formula; symmetry; case; theory; remark; result; expt.
rhombohedral BaSrHf2O6; R3; under an applied pressure of 5 GPa; r2SCAN; -; volume 14.8 Å³ per atom; -
tetragonal NbVAu2; P4/mmm; biaxially strained by +1.5% in the (110) plane, cell otherwise fixed; PBEsol; -; "density of states within about 0.2 eV of the Fermi level 1.136 states/eV per atom; mean Fermi velocity 3.473 10⁵ m/s; energy relative to the unstrained cell 10.13 meV/atom; mean in-plane stress, positive in tension 6.364 GPa"; -
monoclinic Cs2TlInI4; P2/m; -; HSE06; -; formation energy -1.21 eV per atom; -
trigonal ZnSnF6; P312; -; vdW-DF2; -; "hole mass (harmonic mean over directions) 2.804 m_e; shear modulus (Hill average) 25.97 GPa; Young's modulus (Hill average) 66.39 GPa; elastic constant C11 69.16 GPa; elastic constant C12 30.54 GPa"; -
Hg5SSe3Te; R3m; -; PET-MAD-S 1.6 (machine-learned potential); -; bulk modulus 45 GPa; -
rhombohedral TlPbI3; R-3; -; HSE06; -; calculated band gap 3.09 eV; TlPbI3 (Cmcm): band gap 2.3 eV
monoclinic InSnI3; C2/m; -; PET-MAD-S 1.6 (machine-learned potential); -; formation energy -0.66 eV per atom; -
trigonal PbZn3SSe3; P3m1; using the CdZn3SSe3 cell parameters; DSH; -; calculated smallest direct gap 2.507 eV; -
tetragonal Y2RuNi; P4/mmm; -; r2SCAN; doubtful; mean Fermi velocity 4.530 10⁵ m/s; -
trigonal CaSnSeO6; P312; -; r²SCAN+D3(BJ); -; volume 12.5 Å³ per atom; -
orthorhombic Hf2AgNi; Amm2; -; LDA; -; formation energy -0.16 eV per atom; -
trigonal Sc3GeTe2; P-3m1; using the Y3GeTe2 cell parameters; r2SCAN; -; resistivity times mean free path, ρλ (along c) 28.98 10⁻¹⁶ Ω m²; -
rhombohedral In2Al5As6P; R3m; -; r2SCAN; -; calculated band gap 1.40 eV; -
rhombohedral RbIO3; R3c; -; PBEsol; doubtful: it relaxed to a cell whose proportions differ from the given one's by over 8%; static dielectric constant 8.6; -
ZrMoS3Te; P3m1; -; HSE06+D3(BJ); -; formation energy -1.03 eV per atom; -
NbV5; Cmmm; -; AM05; -; density of states within about 0.2 eV of the Fermi level 1.639 states/eV per atom; -
Al4NP2As; Pmm2; +1% uniaxial strain along [001]; PBEsol; -; volume 17.9 Å³ per atom; -
NdInOSe2; P4/nmm; at 3 GPa; PBEsol; -; net magnetic moment 0.57 μB per atom; -
tetragonal Cu2HgPbS4; I-42m; biaxially strained by +2% in the (001) plane, cell otherwise fixed; PBEsol; without LO-TO splitting; highest zone-center phonon frequency 277 cm⁻¹; -
orthorhombic Sn7C; Pmm2; +1.5% uniaxial deformation along [001], cell otherwise fixed; PBEsol; -; "density of states within about 0.2 eV of the Fermi level 0.228 states/eV per atom; energy relative to the unstrained cell 1.428 meV/atom; uniaxial stress, positive in tension 1.025 GPa"; -
orthorhombic Ta2CSi; Pmn21; -; vdW-DF3-opt2; -; density of states within about 0.2 eV of the Fermi level 0.329 states/eV per atom; -
rhombohedral ordered Mg0.5Cd0.5S; R3m; -0.75% biaxial strain parallel to (0001); WC; -; calculated smallest direct gap 1.757 eV; -
tetragonal MnFe2Rh; I4/mmm; -; r2SCAN; doubtful: it relaxed to a cell whose proportions differ from the given one's by over 8%; lowest optical phonon at the zone centre (negative if imaginary) 136.9 cm⁻¹; -
tetragonal Mg2NbIn; P4/mmm; -; HSE06; -; volume 19.5 Å³ per atom; -